Computed values

tetragonal ordered In0.5Ga0.5N (P-4m2), temperature: 300, doping: 20; a constant relaxation time in r2SCAN with spin-orbit coupling; CRTA Seebeck coefficient α at a p-type carrier density of 10²⁰ cm⁻³ and 300 K 132 μV K⁻¹